DD-RSH-CAM run on 3R-MoS2 (space group R3m, rhombohedral), nitrogen interstitial finished: N–S nearest-neighbour bond length for charge 0 = 1.63 Å, N–S nearest-neighbour bond length for charge -1 = 1.65 Å